First-principles data

* GaAl$_{2}$NP$_{2}$ [P3m1, No. 156], -1% (0001) biaxial strain: r²SCAN mean atomic volume 16.7 Å^3/atom
* YHgNS [R-3m]: HSE06+D3(BJ) mean atomic volume 18.9 Å^3/atom
* ordered Hg$_{0.5}$Zn$_{0.5}$S [I$\bar{4}$2d, No. 122], 4.5 GPa: Stillinger-Weber (force field) mean atomic volume 21.2 Å^3/atom
* LaLiO$_{2}$ [R$\bar{3}$m, No. 166]: HSE lowest zone-center optical phonon frequency (negative if imaginary) 171.9 cm⁻¹